Computed values

Formula	Space group	Case	Functional	Remark	Result
OH-terminated amorphous SiO2 (4.1 OH nm⁻²)	-	etch step (*O)2SiF2 + Cl2(g) → (*O)SiClF2 + *OCl (Cl2 breaking the Si-O back bond; once the site has reacted with 1 HF), Si center, neighbors before reaction F (1.57 Å), F (1.58 Å), O (1.61 Å) and O (1.61 Å), scission of the 1.61 Å bond, 1.45 nm² cell	transition-state theory on r2SCAN+rVV10	this method missed its lab check on barriers; a lower path may exist; one patch of a glass that a learned potential made; one site of one small amorphous model; the surface is metastable, as it has a lower form	common logarithm of the rate in s⁻¹ per empty site for crossing the barrier from the gas at 1 Torr and 25 °C -40.2; common logarithm of the rate in s⁻¹ per empty site for crossing the barrier from the gas at 1 Torr and 250 °C -22.1; common logarithm of the rate in s⁻¹ per empty site for crossing the barrier from the gas at 1 Torr and 600 °C -12.3; common logarithm of the rate coefficient in s⁻¹ for crossing the barrier from the adsorbed state at 25 °C -36.0; common logarithm of the rate coefficient in s⁻¹ for crossing the barrier from the adsorbed state at 250 °C -15.6; common logarithm of the rate coefficient in s⁻¹ for crossing the barrier from the adsorbed state at 600 °C -4.8
gaseous IrCp(PMe3)	-	name: (cyclopentadienyl)(trimethylphosphine)iridium	ωB97M-V//ωB97X-D3(BJ)	not checked against measurements	IE_v 5.97 eV; adiabatic ionization energy 5.75 eV; electron affinity at the fixed neutral geometry 0.35 eV; adiabatic electron affinity (AEA) 0.66 eV; first VDE of the corresponding monoanion 0.89 eV
pristine Mo(110)	-	surface Mo atom (bonded to 10 Mo, and to 2 O of the adsorbate; 0.1 Å above the adsorbate-free surface's top heavy atom; one of 2 alike) beside reacted RuO4 (split into ORu (on Mo) and 3 × O (on Mo)), surface coverage 0.89 nm⁻²	r2SCAN+rVV10	other products may be lower	length of the shortest molybdenum–molybdenum bond 2.66 angstrom; longest Mo–Mo bond length 3.22 angstrom; shortest surface–adsorbate Mo–O distance 2.04 angstrom; longest Mo–O bond length to the adsorbate 2.18 angstrom
rutile (TiO2)	-	Ag interstitial	DD-RSH-CAM	a lower state may be missing; less sure for a partly filled d or f shell; the guest may have taken a host atom's site; this method missed its lab check	trap level Et − Ev (3+/2+) 1.38 eV; trap depth Ec − Et (3+/2+) 2.70 eV; trap level Et − Ev (2+/+) 1.69 eV; trap depth Ec − Et (2+/+) 2.38 eV
amorphous InGaZnO4	-	Zn atom (bonded to 3 O and 1 H; to 4 O without the defect; 1.99 Å from the defect) at an O vacancy holding one H (charge +1; as H on metal; the missing O was bonded to 1 In and 3 Zn; nearest metals Zn at 1.8 Å, Zn at 2.0 Å, In at 2.2 Å, Zn at 2.6 Å and Ga at 3.3 Å)	r2SCAN	not checked against measurements; a learned potential made the glass; without the cell's charged background, about 0.2 eV higher per unit of positive charge; with the core hole its sign may differ	Zn 1s BE shift (initial state only) vs. mean Zn BE of the defect-free film 0.70 eV; initial-state Zn 1s core-level shift (CLS) from the same atom's binding energy in the pristine structure 0.76 eV
gas-phase protolysis Ru(EtCp)2 + CH3OH → Ru(CH3O)(EtCp) + EtCpH	-	EtCpH: 1-ethylcyclopentadiene	ωB97X-D3(BJ)	-	r(Ru–O) for the bond formed in the first product 1.86 angstrom; Mayer bond index for the Ru-O bond formed in the first product 0.78; partial atomic charge (Hirshfeld) on Ru in product 1 0.34 e; distance between the newly bonded H and C atoms in the second product 1.11 angstrom; Mayer bond index for the H-C bond formed in the second product 0.92
wurtzite SiC, 180° domain wall, (10-10) wall plane	-	IDB* boundary on {10-10}, -2% equibiaxial strain ⊥ c	HSE06 on r2SCAN+rVV10 geometries	not checked against measurements	areal energy density of the domain wall 532.9 mJ/m²; Peierls barrier of the domain wall per unit area 1128.6 mJ/m²
aqueous cleavage of the In-O bond of In(OH)2(H2O)-OSn(OH)3 (a cluster model of an oxide of In, Ga, Zn or Sn, such as IGZO or ITO) by oxalic acid	-	explicit solvation by 3 further H2O, 1 mol dm⁻³ etchant, mechanism in which the metal first coordinates the new ligand	PBE0-D3(BJ)/SMD//B3LYP-D4	this method missed its lab check; the metal has fewer neighbors than in many solids, so may react far more easily than its film; the metal may hold too few waters; ωB97M-V's barriers on metals are below measured ones; forms with a further bridge, which can be much lower, were left out	Gibbs free energy of activation ΔG‡ at 25 °C for the greatest climb from the reactants or any previously reached minimum 48.4 kJ mol⁻¹; log10 of the pseudo-first-order Eyring rate constant per bond in s⁻¹ at 25 °C and 1 mol/L etchant 4.3
the gas-phase reaction cyclo[CH(SiI3)CHCHCHCH] → cyclo[CHCHCHCHCHI] + SiI2	-	-	optB88-vdW//PBE0-D3(BJ)	not checked against measurements	ΔrH(298 K) 243.8 kJ mol⁻¹
β-Si3N4	P63/m	interstitial Cr	DD-RSH-CAM	a lower state may be missing; less sure for a partly filled d or f shell; the carriers may be the host's own; a charge may not be stable; this method missed its lab check	trap level Et − Ev (-/4-) 6.23 eV; trap depth Ec − Et (-/4-) 0.66 eV
3-layer stack of MoSi2N4 in AbBcBbA CaAbAaC AbBcBbA stacking	-	stacking written from the bottom layer up, anion sites capitalized	optB86b-vdW	not checked against measurements	vacuum-aligned VBM (upper-side vacuum) -5.370 eV; E_CBM w.r.t. the vacuum above the top surface -3.790 eV
interstitial Mo inside the layer in free-standing monolayer 2H-MoSe2	-	-	r2SCAN+rVV10 with spin–orbit coupling	the same atoms are lower as another defect; such values missed their lab check	trap level Et − Ev (-/2-) 2.07 eV; trap depth Ec − Et (-/2-) -0.61 eV; (-1/-2) charge transition level relative to the vacuum level -3.41 eV
H-terminated Si(100)-(2×1) (one H per dimer atom)	-	Cl atom (in C3H7Cl2Si; bonded to Si; one of 2 alike) of the adsorbed product of the step Si-H* + Si(nPr)Cl3 → Si-Si(nPr)Cl2* + HCl, surface coverage 0.85 nm⁻²	HSE06 ΔSCF on r2SCAN+rVV10 geometries	its lab check passed, but had no case like this; the product may have lower forms	Cl 2p3/2 binding energy (referenced to the vacuum level of the adsorbate-free surface, calibrated to one measured line) 204.19 eV
amorphous InGaZnO_x (In/Ga/Zn molar ratio 2/1/2)	-	O atom (bonded to 1 In and 2 Ga; 2.62 Å from the defect) at interstitial H (charge -1; as H on metal; nearest metals Ga at 1.7 Å, Ga at 1.8 Å, In at 2.7 Å, Zn at 3.0 Å and Ga at 3.3 Å)	LAK on r2SCAN geometries	such values missed their lab check; a learned potential made the glass; usually not the lowest form at this charge	¹⁷O quadrupole coupling C_Q (eQV_zz/h) 4.01 MHz
gaseous AlF3	-	-	PBE0-D3(BJ)	-	μ 0.00 D; HOMO energy -11.77 eV; calculated ΔE_HOMO-LUMO 10.08 eV; vibrational zero-point energy 20.3 kJ mol⁻¹; S⦵ at 298 K 278 J/(mol K)
baddeleyite-type HfO2	-	Hf vacancy, charge -1, spin 1/2, about C1 symmetry, nucleus: O with 1 O at 1.32 Å and 2 Hf at 2.17 to 2.36 Å, 1.32 Å from the atom with the most spin	HSE06	the state is in doubt	Np↑ − Np↓ in the atom's PAW sphere 0.246 electrons
adsorbate-free β-Ga2O3(010)	-	reaction Ga* + ZrCl4(g) → [1 Zr in Ga's place, with 1 Cl adsorbed]* + GaCl3(g) at a top Ga atom (originally bonded to 3 O), periodic surface cell, 1.37 nm² in area	ωB97M-V//r2SCAN+rVV10	not checked against measurements; the surface is metastable, as it has a lower form	reaction energy of the conversion -2.40 eV
rutile GeO2	P42/mnm	Ru diffusing interstitially, path: the lowest for long-range travel along one line, charge +2	PBEsol	a rival form or path lies close; not checked against measurements	lowest principal value of the migration dipole tensor, P_saddle − ⟨P_ground⟩ with the ground state averaged over its orientations (positive when it dilates the lattice) -0.1 eV; second-largest eigenvalue of the migration dipole tensor P_sad − ⟨Pgs⟩, ground state averaged over its orientations, positive sign for dilation 10.3 eV; maximum eigenvalue of the elastic dipole difference P_saddle − ⟨Pgs⟩, with ⟨ ⟩ the average over orientations (positive = expansive) 15.5 eV
N2H4(ads) on Ir(111) with an initial acetylacetonate coverage of 3.1 per nm²	-	1.61 nm² cell, acac: acetylacetonate	optB88-vdW//rev-vdW-DF2	the same calculation in rev-vdW-DF2 missed its lab check on clean surfaces; the layer rearranges into a higher form than its reference, and a lower one may exist; the layer has a lower arrangement that the search missed; the search may have missed a lower arrangement of the layer; the clean surface's cell may differ in width	weakening of adsorption relative to the clean surface (positive if weaker) 0.19 eV
clean α-Al2O3(0001) surface	-	surface O atom (bonded to 5 Al; 4.4 Å below the adsorbate-free surface's top heavy atom; one of 3 alike) beside reacted SiH2I2 (split into SiH (on O), H (on Al) and 2 × I (on Al)), surface coverage 0.73 nm⁻²	r2SCAN ΔSCF on r2SCAN+rVV10 geometries	its lab check passed, but had no case like this; other products may be lower	O 1s binding energy (referenced to the vacuum level of the adsorbate-free surface, calibrated to one measured line) 536.09 eV; EB(O 1s) − EB(substrate O 1s) 0.76 eV; initial-state term of ΔEB(O 1s) relative to the substrate line 0.94 eV; screening component of the substrate-referenced oxygen 1s binding-energy shift -0.18 eV
gadolinium-doped zinc blende Ga0.75Sc0.25N, 16.7 at.% on the cation sublattice	-	zero stress, one Ga28Sc12Gd8N48 special quasirandom structure (SQS)	r2SCAN+rVV10	-	effective coordination number of N 3.8; mean bond length of nitrogen atoms 2.024 angstrom
elementary step NH3* → NH2* + H* on NH-covered Ru(0001) with 5.9 preadsorbed NH per nm²	-	slab area 1.02 × 10⁻¹⁴ cm² per cell	harmonic transition-state theory on r2SCAN+rVV10//rev-vdW-DF2	the same calculation in rev-vdW-DF2 missed its lab check on clean surfaces' barriers	log10 of the forward rate constant in s⁻¹ at 200 °C 2.1; log10 of the forward rate constant in s⁻¹ at 300 °C 4.1; log10 of the forward rate constant in s⁻¹ at 400 °C 5.4
clean TiN(100)	-	reaction Mo(C6H6)2 → C12H11Mo* + H* (by C-H scission, on the surface's metal atoms) at a full inhibitor layer of acetylacetone (enol) (bound by Hacac → C5H7O2* + ½ H2; 3.4 per nm²), less one molecule per cell,, 1.78 nm² of surface per supercell	rev-vdW-DF2//r2SCAN+rVV10	not checked against measurements; a structure isn't fully relaxed; from a constrained structure, not a true saddle	transition-state energy relative to the separated reactants 2.80 eV; transition-state destabilization by the inhibitor (positive if raised), inhibited minus uninhibited surface at their respective best sites 2.32 eV
clean RuAl(110)	-	surface Al atom (bonded to 6 Ru and 3 Al, and to 2 C and Ru of the adsorbate; 0.1 Å below the adsorbate-free surface's top heavy atom) beside intact adsorbed tricarbonyl(1,3-cyclohexadiene)ruthenium, surface coverage 1.00 nm⁻²	r2SCAN+rVV10	-	shortest Al-Ru bond distance 2.47 angstrom; length of the longest aluminum–ruthenium bond 2.64 angstrom; length of the shortest aluminum–aluminum bond 2.89 angstrom; longest Al–Al bond length 2.93 angstrom; shortest surface–adsorbate Al–C distance 2.25 angstrom; longest Al–C bond length to the adsorbate 2.30 angstrom
the gas-phase dissociation Zr(NCO)(OMe)3 → Zr(NCO)(OMe)2 + OCH3	-	-	r2SCAN-D4//ωB97X-D3(BJ)	not checked against measurements	dissociation energy at 0 K 4.69 eV
an O vacancy near the interface of amorphous SiO2 on amorphous InGaZnO4	-	1.3 Å into the amorphous InGaZnO4 from interface 1, at a site bonded to 1 Ga + 2 In	HSE06	one site in one model	total spin magnetisation in charge state 0 0.00 μB; shortest interatomic distance across the vacant site, Ga-In, for charge state q = 0 2.59 angstrom
gas-phase dissociative electron attachment e⁻ + MoO(OMe) → Mo(OMe) + O⁻	-	-	ωB97M-V//ωB97X-D3(BJ)	not checked against measurements; unsure, as CCSD(T) disagrees	thermochemical onset at 0 K 5.14 eV
AlH2F* → AlHF* + H* on Al/Rh-terminated RhAl(110)	-	-	r2SCAN+rVV10//rev-vdW-DF2	this method puts whole depositions too far uphill; a bond is so stretched that an adsorbate may be little more than its pieces	reaction energy with each species adsorbed separately -0.14 eV
WC	P-6m2	freestanding 0.76 nm (10-10) film, 6 atomic planes, top and bottom surfaces differ, upper one terminated by C	RPBE on rescaled r2SCAN geometries	a lower magnetic state may have been missed; functionals differ widely on its moments	g(EF), electronic density of states per atom at the Fermi level 0.670 states/(eV atom)
Yb-doped rocksalt AlN with 4.17% of the cation sites substituted	-	zero stress, one Al46Yb2N48 special quasirandom structure (SQS)	HSE06 on r2SCAN+rVV10 geometries	this method missed its lab check; 4f levels left out	calculated band gap Eg (counting any defect levels) 5.37 eV
bare α-MoO3(010)	-	ligand transfer O* + TiF4 → O-TiF3* + F*, which hands F to a top Mo atom (originally bonded to 6 O), 1.29 nm² cell	ωB97M-V//r2SCAN+rVV10	not checked against measurements; the slab may be too thin	binding energy of the reactant on the surface before reaction (negative if bound) -0.47 eV; reaction energy relative to the separated reactants 0.65 eV
Ga2IrLi	Fm-3m	at the r2SCAN equilibrium geometry	LAK + Boltzmann transport with a constant mean free path	not checked against measurements	three-axis-averaged transverse orbital Δρ/ρ(0) at Bℓ = 100 T nm (ℓ the mean free path) 0.36 %; three-axis-averaged transverse orbital Δρ/ρ(0) at Bℓ = 1000 T nm (ℓ the mean free path) 14 %; orbital Δρ/ρ (B ∥ I, three-axis average, Bℓ = 100 T nm) 0.29 %; orbital Δρ/ρ (B ∥ I, three-axis average, Bℓ = 1000 T nm) 11 %